C-type Y2O3, Ni interstitial, in the lowest form on its migration path by PBEsol (remark: not checked against measurements) -> relaxation volume (charge +2, Fermi level at the valence band top) 5.4 Å³, relaxation volume (charge +2, Fermi level at the conduction band bottom) 13.6 Å³
α-Al2O3 (R-3c), defect pair of a Cl atom occupying an O lattice site and a C atom occupying an Al lattice site, in its lowest form at each charge by DD-r2SCAN (remark: not checked against measurements) -> relaxation volume (charge +1, Fermi level at the valence band top) 10.3 Å³, relaxation volume (charge +1, Fermi level at the conduction band bottom) 18.4 Å³
4H-SiC, defect pair of a C self-interstitial and a P atom occupying a Si lattice site, in its lowest form at each charge by r²SCAN (remark: the spin is unsure; not checked against measurements) -> relaxation volume (charge +1, Fermi level at the valence band top) 10.8 Å³, relaxation volume (charge +1, Fermi level at the conduction band bottom) 11.2 Å³, slope of the formation energy with tensile biaxial strain in the (001) plane (charge +1, Fermi level at the valence band top) -287 meV/%, slope of the formation energy with tensile strain under uniaxial stress along [100] (charge +1, Fermi level at the valence band top, minimum over orientations) -159 meV/%, slope of the formation energy with tensile strain under uniaxial stress along [100] (charge +1, Fermi level at the valence band top, maximum over orientations) -27 meV/%
diamond cubic Si (Fd-3m), N on Si's site next to Pt on Si's site, in its lowest form at each charge by HSE06 -> relaxation volume (charge +1, Fermi level at the valence band top) -28.1 Å³, relaxation volume (charge +1, Fermi level at the conduction band bottom) -30.9 Å³, slope of the formation energy with tensile biaxial strain in the (001) plane (charge +1, Fermi level at the valence band top) 216 meV/%, slope of the formation energy with tensile strain under uniaxial stress along [110] (charge +1, Fermi level at the valence band top, minimum over orientations) 21 meV/%, slope of the formation energy with tensile strain under uniaxial stress along [110] (charge +1, Fermi level at the valence band top, maximum over orientations) 181 meV/%
beta-Si3N4, defect pair of a Mg atom occupying a Si lattice site and a C atom occupying a Si lattice site, in its lowest form at each charge by r²SCAN (remark: not checked against measurements) -> relaxation volume (charge 0) 2.2 Å³, slope of the formation energy with tensile biaxial strain in the (001) plane (charge 0) -236 meV/%, slope of the formation energy with tensile strain under uniaxial stress along [100] (charge 0, minimum over orientations) -196 meV/%, slope of the formation energy with tensile strain under uniaxial stress along [100] (charge 0, maximum over orientations) 69 meV/%
bixbyite In2O3, defect pair of a Zr atom occupying an In lattice site and a Zn atom occupying an In lattice site, in its lowest form at each charge by HSE06 (remark: not checked against measurements) -> relaxation volume (charge +1, Fermi level at the valence band top) -3.1 Å³, relaxation volume (charge +1, Fermi level at the conduction band bottom) 2.9 Å³
rock salt TiC, Mg atom occupying a Ti lattice site by r²SCAN (remark: not checked against measurements) -> relaxation volume 2.7 Å³, slope of the formation energy with tensile biaxial strain in the (001) plane -66 meV/%, slope of the formation energy with tensile strain under uniaxial stress along [100] -26 meV/%
monoclinic HfO2 (P21/c), Sc on Hf's site next to interstitial Cu, in its lowest form at each charge by r²SCAN (remark: not checked against measurements) -> relaxation volume (charge +1, Fermi level at the valence band top) 5.8 Å³, relaxation volume (charge +1, Fermi level at the conduction band bottom) 6.7 Å³
zinc blende AlAs (F-43m), defect pair of a missing Al atom and a Hf atom occupying an Al lattice site, in the lowest form on its migration path by r²SCAN (remark: not checked against measurements) -> relaxation volume (charge -2, Fermi level at the valence band top) -7.5 Å³, relaxation volume (charge -2, Fermi level at the conduction band bottom) -1.2 Å³
tantalum nitride (TaN) (P-6m2), Br interstitial, most stable site, Br takes a site of N and pushes that atom out, Br next to 6 N and 6 Ta, host N displaced off the lattice sites by r²SCAN (remark: rough, from a coarse k-mesh) -> relaxation volume 24.4 Å³
low quartz (SiO2), defect pair of a Sn atom occupying a Si lattice site and a S atom occupying an O lattice site, in its lowest form at each charge by HSE06 (remark: not checked against measurements) -> relaxation volume (charge +1, Fermi level at the valence band top) 22.9 Å³, relaxation volume (charge +1, Fermi level at the conduction band bottom) 39.7 Å³
zinc-blende InP (F-43m), Cd on In's site next to a vacancy of P, in its lowest form at each charge by r²SCAN -> relaxation volume (charge 0) -11.5 Å³, slope of the formation energy with tensile biaxial strain in the (001) plane (charge 0, minimum over orientations) 26 meV/%, slope of the formation energy with tensile biaxial strain in the (001) plane (charge 0, maximum over orientations) 81 meV/%, slope of the formation energy with tensile strain under uniaxial stress along [110] (charge 0, minimum over orientations) 7 meV/%, slope of the formation energy with tensile strain under uniaxial stress along [110] (charge 0, maximum over orientations) 74 meV/%
zinc blende GaAs (F-43m), defect pair of a missing Ga atom and a Sn atom occupying a Ga lattice site, in its lowest form at each charge by r²SCAN -> relaxation volume (charge -1, Fermi level at the valence band top) -4.7 Å³, relaxation volume (charge -1, Fermi level at the conduction band bottom) -22.4 Å³, slope of the formation energy with tensile biaxial strain in the (001) plane (charge -1, Fermi level at the valence band top, minimum over orientations) 8 meV/%, slope of the formation energy with tensile biaxial strain in the (001) plane (charge -1, Fermi level at the valence band top, maximum over orientations) 39 meV/%, slope of the formation energy with tensile strain under uniaxial stress along [110] (charge -1, Fermi level at the valence band top, minimum over orientations) -15 meV/%, slope of the formation energy with tensile strain under uniaxial stress along [110] (charge -1, Fermi level at the valence band top, maximum over orientations) 42 meV/%
zinc-blende ZnS (F-43m), interstitial Mn, in the lowest form on its migration path by HSE06 (remark: not checked against measurements) -> relaxation volume (charge +2, Fermi level at the valence band top) 25.7 Å³, relaxation volume (charge +2, Fermi level at the conduction band bottom) 46.0 Å³
Al-Ti compound Al2Ti (Cmmm), reconfigured defect derived from C substituting for Al, begun on the 2b Al site, with the a axis shorter than b by r²SCAN (remark: a host atom left its site as it relaxed) -> relaxation volume (216-site supercell) 4.2 Å³, distance from the defect atom to the nearest Al atom 2.04 Å, distance from the C defect atom to the center of the site where it began 2.01 Å, Bader charge of the C defect atom -2.69 e
zircon-type HfSiO4, Fe atom occupying a Hf lattice site, in its lowest form at each charge by DD-r2SCAN (remark: the spin is unsure; not checked against measurements) -> relaxation volume (charge 0) -2.2 Å³
wurtzite GaN (P63mc), As on N's site next to Zn on Ga's site, in its lowest form at each charge by DD-r2SCAN (remark: the spin is unsure; not checked against measurements) -> relaxation volume (charge +1, Fermi level at the valence band top) 16.4 Å³, relaxation volume (charge +1, Fermi level at the conduction band bottom) 22.4 Å³, slope of the formation energy with tensile biaxial strain in the (001) plane (charge +1, Fermi level at the valence band top) -270 meV/%, slope of the formation energy with tensile strain under uniaxial stress along [100] (charge +1, Fermi level at the valence band top, minimum over orientations) -147 meV/%, slope of the formation energy with tensile strain under uniaxial stress along [100] (charge +1, Fermi level at the valence band top, maximum over orientations) -63 meV/%
tungsten silicide (WSi2) (I4/mmm), S_i diffusion, at the highest saddle for diffusion in three dimensions, S next to 4 Si and 2 W by r²SCAN (remark: rough, from a coarse k-mesh) -> relaxation volume 20.7 Å³
sinoite (Si2N2O), defect pair of the H interstitial and a P atom occupying a Si lattice site, in its lowest form at each charge by DD-r2SCAN (remark: not checked against measurements) -> relaxation volume (charge 0) -2.5 Å³, slope of the formation energy with tensile biaxial strain in the (001) plane (charge 0) 17 meV/%, slope of the formation energy with tensile strain under uniaxial stress along [100] (charge 0) -30 meV/%
monoclinic ZrO2, defect pair of an Y atom occupying a Zr lattice site and a Ta atom occupying a Zr lattice site, in its lowest form at each charge by DD-r2SCAN (remark: not checked against measurements) -> relaxation volume (charge +1, Fermi level at the valence band top) 2.0 Å³, relaxation volume (charge +1, Fermi level at the conduction band bottom) 2.3 Å³
C (Fd-3m), Pt on C's site, in its lowest form at each charge by r²SCAN (remark: the spin is unsure) -> relaxation volume (charge 0) 14.7 Å³, slope of the formation energy with tensile biaxial strain in the (001) plane (charge 0, minimum over orientations) -884 meV/%, slope of the formation energy with tensile biaxial strain in the (001) plane (charge 0, maximum over orientations) -666 meV/%, slope of the formation energy with tensile strain under uniaxial stress along [110] (charge 0, minimum over orientations) -605 meV/%, slope of the formation energy with tensile strain under uniaxial stress along [110] (charge 0, maximum over orientations) -268 meV/%
rock salt MgO, Zn interstitial, in the lowest form on its migration path by PBEsol (remark: not checked against measurements) -> relaxation volume (charge 0) 30.7 Å³
zirconium boride (ZrB2) (P6/mmm), O bound to the B vacancy, O next to 1 B by r²SCAN (remark: rough, from a coarse k-mesh) -> relaxation volume 5.2 Å³
rhombohedral LaAlO3, defect pair of a N atom occupying an O lattice site and a F atom occupying an O lattice site, in its lowest form at each charge by r²SCAN (remark: rough, as the host's stress is far from linear; not checked against measurements) -> relaxation volume (charge 0) 3.1 Å³, slope of the formation energy with tensile biaxial strain in the (001) plane (charge 0) -55 meV/%, slope of the formation energy with tensile strain under uniaxial stress along [100] (charge 0, minimum over orientations) -37 meV/%, slope of the formation energy with tensile strain under uniaxial stress along [100] (charge 0, maximum over orientations) 30 meV/%
niobium carbide (NbC) (Fm-3m), B interstitial, most stable site, B next to 3 C and 1 Nb by r²SCAN (remark: rough, from a coarse k-mesh) -> relaxation volume 7.9 Å³
hexagonal La2O3 (P-3m1), defect pair of an O self-interstitial and an Y atom occupying a La lattice site, in its lowest form at each charge by DD-r2SCAN (remark: not checked against measurements) -> relaxation volume (charge +2, Fermi level at the valence band top) 15.0 Å³, relaxation volume (charge +2, Fermi level at the conduction band bottom) 16.0 Å³, slope of the formation energy with tensile biaxial strain in the (001) plane (charge +2, Fermi level at the valence band top) -106 meV/%, slope of the formation energy with tensile strain under uniaxial stress along [100] (charge +2, Fermi level at the valence band top, minimum over orientations) -42 meV/%, slope of the formation energy with tensile strain under uniaxial stress along [100] (charge +2, Fermi level at the valence band top, maximum over orientations) -10 meV/%
cubic BAs, Sc atom occupying a B lattice site, in its lowest form at each charge by r²SCAN (remark: not checked against measurements) -> relaxation volume (charge +1, Fermi level at the valence band top) 20.5 Å³, relaxation volume (charge +1, Fermi level at the conduction band bottom) 19.3 Å³, slope of the formation energy with tensile biaxial strain in the (001) plane (charge +1, Fermi level at the valence band top) -276 meV/%, slope of the formation energy with tensile strain under uniaxial stress along [110] (charge +1, Fermi level at the valence band top, minimum over orientations) -191 meV/%, slope of the formation energy with tensile strain under uniaxial stress along [110] (charge +1, Fermi level at the valence band top, maximum over orientations) -81 meV/%
TaSi2 (P6222), O migration by the interstitial mechanism, at the highest saddle for diffusion in three dimensions, O next to 2 Si and 1 Ta by r²SCAN (remark: rough, from a coarse k-mesh) -> relaxation volume 12.1 Å³
Ni3Al (Pm-3m), I trapped at a vacancy of Ni, I next to 11 Ni and 1 Al, one Al atom moved from its own site to a site of Ni by r²SCAN (remark: run without spin, though r2SCAN would give the crystal moments; rough, from a coarse k-mesh) -> relaxation volume 12.6 Å³
wurtzite AlN (P63mc), O on N's site next to S on N's site, in its lowest form at each charge by r²SCAN (remark: not checked against measurements) -> relaxation volume (charge 0) 17.0 Å³, slope of the formation energy with tensile biaxial strain in the (001) plane (charge 0) -302 meV/%, slope of the formation energy with tensile strain under uniaxial stress along [100] (charge 0, minimum over orientations) -163 meV/%, slope of the formation energy with tensile strain under uniaxial stress along [100] (charge 0, maximum over orientations) -63 meV/%
cuprite (Cu2O), defect pair of a N atom occupying an O lattice site and a N atom occupying an O lattice site, in its lowest form at each charge by HSE06 (remark: the spin is unsure; not checked against measurements) -> relaxation volume (charge 0) -3.4 Å³
bromellite (BeO), Hf interstitial, in the lowest form on its migration path by HSE06 (remark: a rival form or path lies close; not checked against measurements) -> relaxation volume (charge +4, Fermi level at the valence band top) 26.7 Å³, relaxation volume (charge +4, Fermi level at the conduction band bottom) 58.7 Å³